Computed values

Formula  Symmetry  System  Theory  Remark  Surface energy [J/m^2]
tetragonal intermetallic Ir2Rh  I4_1/amd, #141  (001) facet, 17.2 Å thick  optB88-vdW  doubtful: it includes the strain energy of another functional's geometry  2.9
orthorhombic Rb2PdSSe  Imm2, #44  (100) facet, 7.4 Å thick  mBEEF  doubtful: it includes the strain energy of another functional's geometry  0.6
orthorhombic ordered Cs0.5K0.5C  Pnma, #62  (010) facet, 8.8 Å thick  SG4  doubtful: it includes the strain energy of another functional's geometry  0.2
orthorhombic intermetallic Zr4Co  Ibam, #72  (010) facet, 12.6 Å thick  EAM (force field)  -  1.4